Calculations on In2GeSiO7 (space group Cm, no. 8) with r²SCAN yield a unit-cell parameter a of 6.657 Å, a b-axis length of 8.730 Å and a c-axis lattice parameter of 4.829 Å.
Calculations on the MgCeSn2 (101) surface (space group I-42m, no. 121) (13.5 Å thick layer) with GGA-PBEsol yield a N(E) within ~0.2 eV of EF of 2.273 states/eV per atom, a spin polarization P close to the Fermi level of 71.56 % and a largest local magnetic moment (spin contribution) of 0.799 μB.
With HSE06+D3(BJ), we obtain for the Bi(Ge) defect in orthorhombic copper germanate (space group Pmma, no. 51) (with 25% bismuth) (remark: not the ground state) a calculated highest occupied to lowest unoccupied eigenvalue gap of 0.590 eV, a net spin magnetic moment per cell of 3.003 μB and a largest local magnetic moment (spin contribution) of 0.734 μB.
With GGA-PBEsol, we obtain for Pt substituting for Co (site 10 of 10) in Co5Cu2 (space group P3m1) (3.33% Pt) a unit-cell parameter a of 2.476 Å, a c-axis lattice parameter of 28.44 Å, a ⟨d⟩ from the doped site to its 12 NNs of 2.534 Å and an atomic volume change ΔΩ/Ω0 of 1.229 %.
With r²SCAN, we obtain for Al4GeSiO10 (space group Amm2) a unit-cell parameter a of 9.267 Å, a b-axis length of 3.553 Å and a c-axis lattice parameter of 9.257 Å.
Calculations on the V(Ta)^{×} defect in Ta2W3Mo2 (space group C2/m, no. 12) (28 atoms per supercell) with r²SCAN yield a mean outward relaxation of the nearest neighbours around the defect of -0.037 Å and a largest displacement of a host atom of 0.078 Å.
Calculations on the Fe2Al (0001) surface (space group P-3m1, no. 164) (12.7 Å thick layer) with HSE yield a calculated band-gap energy of 0.0 eV.
With GGA-PBEsol, we obtain for the V(Te)^{×} defect (site 2 of 2) in La8P3NTe4 (space group R-3m, no. 166) (32 atoms per supercell) a N(E) within ~0.4 eV of EF of 0.490 states/eV per atom.